DFT results

Crystal  Space group  System  Functional  Electron effective mass [m0]
ordered GeS₀.₂Se₀.₂Te₀.₆  No. 8  +3% uniaxial strain along [010]  DFT (PBE)  0.19